Computed values

At the r²SCAN level, an O atom (bonded to 1 In, 1 Ga and 2 Zn; 3.25 Å from the defect) at an O vacancy (charge +2; the missing O was bonded to 2 In, 1 Ga and 1 Zn; nearest metals In at 2.3 Å, Zn at 2.4 Å, In at 2.4 Å, Ga at 2.7 Å and Zn at 3.2 Å) in amorphous InGaZnO4 (cooled at 3 K/ps) (remark: such values missed their lab check; a learned potential made the glass) shows a C_Q (e²qQ/h) of ¹⁷O of 1.28 MHz and an EFG asymmetry parameter η of 0.73.

According to LAK on r2SCAN geometries, an O atom (bonded to 3 In and 1 Ga; 1.86 Å from the defect) at an O vacancy (charge +2; the missing O was bonded to 2 In and 1 Ga; nearest metals Ga at 1.9 Å, In at 2.2 Å, In at 2.2 Å, In at 3.4 Å and In at 3.8 Å) in amorphous In-Ga-Zn oxide (In:Ga:Zn = 3:1:1) (remark: such values missed their lab check; a learned potential made the glass; includes a lasting rearrangement of the glass) has a C_Q (e²qQ/h) of ¹⁷O of 2.95 MHz.

At the r²SCAN level, an O atom (bonded to 3 In and 1 Ga; 3.77 Å from the defect) at interstitial H (charge +1; as a hydroxyl; nearest metals Zn at 2.5 Å, Zn at 2.6 Å, Ga at 2.7 Å, In at 2.7 Å and In at 2.9 Å) in amorphous In-Ga-Zn-O (In:Ga:Zn = 2:2:1) (remark: such values missed their lab check; a learned potential made the glass) shows a C_Q (e²qQ/h) of ¹⁷O of -1.75 MHz and an EFG asymmetry parameter η of 0.72.

According to HSE06 on r2SCAN geometries, an O atom (bonded to 1 Ga and 2 Zn; 3.54 Å from the defect) at an O vacancy (charge 0; the missing O was bonded to 2 Ga and 1 Zn; nearest metals Ga at 1.5 Å, Ga at 1.6 Å, Zn at 2.0 Å, Zn at 2.7 Å and Zn at 3.6 Å) in amorphous Ga-Zn oxide (Ga:Zn = 1:2) (remark: such values missed their lab check; a learned potential made the glass) has a C_Q (e²qQ/h) of ¹⁷O of 5.32 MHz.

At the LAK on r2SCAN geometries level, an O atom (bonded to 2 In and 1 Zn; 3.77 Å from the defect) at interstitial H (charge -1; as a hydroxyl; nearest metals Zn at 2.3 Å, In at 2.6 Å, In at 2.7 Å, In at 3.0 Å and In at 3.0 Å) in amorphous In-Ga-Zn-O (In:Ga:Zn = 2:1:1) (remark: such values missed their lab check; a learned potential made the glass; it may ionize in a larger cell; metals trap two of the electrons, and in HSE06 such forms are almost never as stable as charge +1) shows a C_Q (e²qQ/h) of ¹⁷O of 4.23 MHz.

At the HSE06 on r2SCAN geometries level, an O atom (bonded to 3 In and 1 Ga; to 4 In without the defect; 2.70 Å from the defect) at interstitial H (charge -1; as H on metal; nearest metals In at 1.9 Å, In at 1.9 Å, In at 2.8 Å, In at 3.0 Å and In at 3.3 Å) in amorphous In-Ga oxide (In:Ga = 2:1) (remark: such values missed their lab check; a learned potential made the glass; usually not the lowest form at this charge; includes a lasting rearrangement of the glass) shows a C_Q (e²qQ/h) of ¹⁷O of -1.90 MHz.

According to LAK on r2SCAN geometries, an O atom (bonded to 3 Ga at 1.83 to 1.92 Å) in amorphous Ga2O3 (defect-free, quenched sample 3) (remark: such values missed their lab check; a learned potential made the glass) has a C_Q (e²qQ/h) of ¹⁷O of 5.05 MHz.

At the LAK on r2SCAN geometries level, an O atom (bonded to 1 In and 2 Ga; 3.94 Å from the defect) at interstitial H (charge +1; as a hydroxyl; nearest metals In at 2.7 Å, In at 2.8 Å, In at 2.8 Å, In at 3.0 Å and In at 3.0 Å) in non-crystalline In-Ga oxide of metal composition In:Ga = 3:1 (remark: such values missed their lab check; a learned potential made the glass; includes a lasting rearrangement of the glass) shows a C_Q (e²qQ/h) of ¹⁷O of 5.64 MHz.

At the LAK on r2SCAN geometries level, an O atom (bonded to 1 In, 1 Ga and 2 Zn at 1.87 to 2.60 Å) in amorphous In-Ga-Zn-O (In:Ga:Zn = 1:1:2) (quenched structure 2, no defects) (remark: such values missed their lab check; a learned potential made the glass) shows a C_Q (e²qQ/h) of ¹⁷O of 2.36 MHz.

According to HSE06 on r2SCAN geometries, an O atom (bonded to 2 In and 1 Ga; 3.51 Å from the defect) at interstitial H (charge +1; as a hydroxyl; nearest metals In at 2.7 Å, In at 2.7 Å, Ga at 2.8 Å, In at 2.8 Å and In at 2.9 Å) in amorphous In-Ga oxide (In:Ga = 1:1) (remark: such values missed their lab check; a learned potential made the glass; includes a lasting rearrangement of the glass) has a C_Q (e²qQ/h) of ¹⁷O of 5.64 MHz.

At the r²SCAN level, an O atom (bonded to 2 In, 1 Ga and 1 Zn; 3.77 Å from the defect) at an O vacancy (charge 0; the missing O was bonded to 1 In and 2 Ga; nearest metals Ga at 1.2 Å, In at 1.9 Å, Ga at 2.1 Å, Ga at 3.3 Å and Zn at 3.4 Å) in amorphous In-Ga-Zn-O (In:Ga:Zn = 2:1:2) (remark: such values missed their lab check; a learned potential made the glass; it may ionize in a larger cell) shows a C_Q (e²qQ/h) of ¹⁷O of 3.54 MHz and an EFG asymmetry parameter η of 0.34.

At the HSE06 on r2SCAN geometries level, an O atom (bonded to 1 In and 2 Ga; 2.40 Å from the defect) at interstitial H (charge -1; as a hydroxyl; nearest metals Zn at 2.3 Å, Zn at 2.6 Å, Zn at 2.6 Å, In at 2.7 Å and Ga at 3.0 Å) in amorphous In-Ga-Zn-O (In:Ga:Zn = 5:1:3) (remark: such values missed their lab check; a learned potential made the glass; it may ionize in a larger cell; metals trap two of the electrons, and in HSE06 such forms are almost never as stable as charge +1) shows a C_Q (e²qQ/h) of ¹⁷O of 5.36 MHz.